First-principles data

- α-quartz SiO2(10-10) with 7.6 vicinal silanols per nm², etch step (*O)3Si(OH) + HF(g) + H2O(g) → (*O)3SiF + H2O(g) + H2O(g) (HF replacing OH, with H2O as the proton's relay), 1.31 nm² cell: rev-vdW-DF2//r2SCAN+rVV10 (remark: not checked against measurements) co-adsorption energy of both molecules before reaction (negative if bound) -1.35 eV, reaction energy (from the separated reactants to the separated products) 0.08 eV, reaction energy (from the separated reactants to the adsorbed products, before desorption) -1.28 eV, desorption energy of both gaseous products 1.36 eV
- amorphous Si3N4 functionalized with NH2 (4.3/nm²) and NH (4.3/nm²), etch step (*N)2SiF2 + HF(g) + H2O(g) → (*N)SiF3 + *NH + H2O(g) (HF breaking the Si-N back bond, with H2O as the proton's relay; once the site has reacted with 1 HF), at the Si that starts bonded to F at 1.59, F at 1.61, N at 1.73 and N at 1.75 Å, whose 1.73 Å bond breaks, 1.16 nm² cell: RPBE//r2SCAN+rVV10 (remark: not checked against measurements; a proton is already shared or passed in the adsorbed state; one patch of a glass that a learned potential made; one site of one small amorphous model; the surface is metastable, as it has a lower form) co-adsorption energy of both molecules before reaction (negative if bound) -0.49 eV